| Compound | Symmetry | Method | Result |
|---|---|---|---|
| AuTa2Se6 | C2/m, No. 12 | r2SCAN+rVV10 | mean Au Bader volume 21.7 Å3; mean Ta Bader volume 13.2 Å3; mean Se Bader volume 26.1 Å3 |
| NaCl-type tin arsenide | - | DFT (r2SCAN) | mean Sn Bader volume 21.9 Å3; mean As Bader volume 25.7 Å3 |
| KLiHfO3 | Cmcm, No. 63 | DFT (r2SCAN) | mean K Bader volume 19.0 Å3; mean Li Bader volume 2.6 Å3; mean Hf Bader volume 10.3 Å3; mean O Bader volume 16.1 Å3 |
| CdInSbSe | R3m, No. 160 | r2SCAN+rVV10 | mean Cd Bader volume 24.5 Å3; mean In Bader volume 25.3 Å3; mean Sb Bader volume 40.6 Å3; mean Se Bader volume 36.3 Å3 |
| Ba2In3Bi4 | Cmce | r2SCAN+rVV10 | mean Ba Bader volume 29.8 Å3; mean In Bader volume 27.3 Å3; mean Bi Bader volume 39.6 Å3 |
| Li2AgBiBr6 | C2, No. 5 | r2SCAN+rVV10 | mean Li Bader volume 3.9 Å3; mean Ag Bader volume 19.6 Å3; mean Bi Bader volume 21.6 Å3; mean Br Bader volume 36.6 Å3 |
| Na3RuO4 | C2/m | DFT (r2SCAN) | mean Na Bader volume 7.9 Å3; mean Ru Bader volume 10.3 Å3; mean O Bader volume 14.8 Å3 |
| K3AuS13 | P2/c, No. 13 | r2SCAN+rVV10 | mean K Bader volume 20.5 Å3; mean Au Bader volume 23.5 Å3; mean S Bader volume 26.4 Å3 |
| LaBi2 | Cmmm | r2SCAN+rVV10 | mean La Bader volume 24.5 Å3; mean Bi Bader volume 35.5 Å3 |
| TlCaBiI6 | P312, No. 149 | r2SCAN+rVV10 | mean Tl Bader volume 33.4 Å3; mean Ca Bader volume 14.6 Å3; mean Bi Bader volume 24.5 Å3; mean I Bader volume 53.0 Å3 |
| MgAlCrO4 | Imma | r2SCAN+U | mean Mg Bader volume 5.1 Å3; mean Al Bader volume 3.2 Å3; mean Cr Bader volume 7.6 Å3; mean O Bader volume 13.4 Å3 |
| C2H6N8O3Pb | P21/c, No. 14 | r2SCAN+rVV10 | mean Pb Bader volume 23.2 Å3; mean C Bader volume 6.5 Å3; mean O Bader volume 18.6 Å3; mean N Bader volume 12.8 Å3; mean H Bader volume 1.9 Å3 |
| Mg8Ni2Rh | C2/m, No. 12 | DFT (r2SCAN) | mean Mg Bader volume 7.1 Å3; mean Ni Bader volume 40.2 Å3; mean Rh Bader volume 50.6 Å3 |
| Zr2AuZn2 | C2/m, No. 12 | DFT (r2SCAN) | mean Zr Bader volume 16.4 Å3; mean Au Bader volume 24.5 Å3; mean Zn Bader volume 17.2 Å3 |
| Sc2AlGe2 | P4/mbm, No. 127 | DFT (r2SCAN) | mean Sc Bader volume 11.8 Å3; mean Al Bader volume 14.6 Å3; mean Ge Bader volume 26.3 Å3 |
| GaHTe | Cm, No. 8 | r2SCAN+rVV10 | mean Ga Bader volume 19.9 Å3; mean H Bader volume 10.1 Å3; mean Te Bader volume 42.9 Å3 |